Computed values

Crystal; System; Functional; Remark; Result
monoanion [ZrF₅(H₂O)]⁻ in water solution; octahedral, S = 0; B3LYP-D4/C-PCM with no outer waters; -; "shortest bond length from Zr to F 1.981 Å; longest bond length from Zr to F 2.017 Å; bond length from Zr to water 2.325 Å"
am-SiO₂ with a surface OH concentration of 4.1 per nm²; "surface O atom (bonded to H and Si, and to Hf of the adsorbate; 0.3 Å below the adsorbate-free surface's top heavy atom) beside the adsorbed product of the step (O)2HfCl2* + H2O → (O)2HfCl(OH)* + HCl (earlier: HfCl4 binds at O-H and loses Cl as HCl, then the grafted group loses Cl as HCl to another O-H), 0.69 nm⁻² coverage"; r2SCAN+rVV10; "one small patch, and a learned potential made the glass; the surface is metastable, as it has a lower form; the product may have lower forms"; "bond length O-H 0.97 Å; bond length O-Si 1.68 Å; bond length O-Hf (to the adsorbate) 2.41 Å"
I41/amd TiO₂ (anatase) as a freestanding (112) slab 6 cation layers thick; NH₃ adsorbed on both faces, 1 per 29 Å² on each; r2SCAN+rVV10; not checked against measurements; "spacing between cation layers 1 and 2 (counted from the surface, mean of both faces) 2.287 Å; spacing between cation layers 2 and 3 (counted from the surface, mean of both faces) 2.324 Å; spacing between cation layers 3 and 4 (counted from the surface, mean of both faces) 2.317 Å"
In-Ga-Zn oxide (amorphous, 1:3:2 metal atomic ratio); Ga atom (bonded to 4 O at 1.81 to 1.91 Å), pristine, quenched model 4; LAK on r2SCAN geometries; "such values missed their lab check; a learned potential made the glass; the sign means little, as η is near 1"; quadrupole coupling C_Q of ⁷¹Ga -15.0 MHz